Computed values

compound & symmetry & system & method & calculated minimum direct band gap [eV] & experiment \\
\hline
indium gallium zinc oxide (InGaZnO4) & R3m & -4.5% strain along [11-20], no Poisson relaxation & AM05 & 1.286 & unstrained InGaZnO4 (R-3m): band gap = 3.5 eV (single crystal) \\